r²SCAN+U run on tetragonal BaSrFe2O6 (#123) finished: Ba 5d partial density of states at the Fermi level per eV per Ba atom = 0.003, Sr 4d partial density of states at the Fermi level per eV per Sr atom = 0.003, Fe 3d partial density of states at the Fermi level per eV per Fe atom = 0.10, O 2p partial density of states at the Fermi level per eV per O atom = 0.18
r²SCAN+rVV10 run on Ca3PtSn3Bi2 (P-62m) finished: unscreened Drude ħω_p = 3.95 eV, lowest unscreened intraband plasma energy over electric-field directions = 3.06 eV, ħω of the lowest plasmon = 13.03 eV, solar energy absorption of an opaque layer = 44 %, daylight transmittance of a 10 nm film = 25 %, bandwidth of hyperbolic dispersion = 0.00 eV
r²SCAN + SOC run on C15H17IO3 (P-1) finished: E_g (r2SCAN+SOC) = 3.27 eV
DFT-r2SCAN run on tetragonal Sc2CuAu (#123) finished: bandwidth of hyperbolic dispersion = 0.00 eV, average interband ε₂ between 800 and 2500 nm = 20